wurtzite-derived Zn2PN3 / HSE / V/N: 10 A^3/atom
V3Li2Se4 [P-3m1, No. 164] / r²SCAN / V/N: 18 A^3/atom
V3TaO6 [R3, No. 146] / r²SCAN+U / V/N: 11 A^3/atom
Co4MnVGe2 [R-3m, No. 166] / r²SCAN / V/N: 12 A^3/atom
BePa2B10 [Pbam, No. 55] / r²SCAN / V/N: 9 A^3/atom
RuGaAl [Fdd2] / r²SCAN / V/N: 14 A^3/atom
Zr2TmTe3 [P-62m, No. 189] / r²SCAN+rVV10 / V/N: 25 A^3/atom
TlYS4 [I4/mcm] / r²SCAN+rVV10 / V/N: 23 A^3/atom
Nb4CaO8 [Cm, No. 8] / r²SCAN / V/N: 12 A^3/atom
Dy3CsSe5 [Pnma, No. 62] / r²SCAN+rVV10 / V/N: 31 A^3/atom
OsW [Pmma, No. 51] / r²SCAN / V/N: 15 A^3/atom
Nb2Be3N4 [P-6m2, No. 187] / r²SCAN / V/N: 9 A^3/atom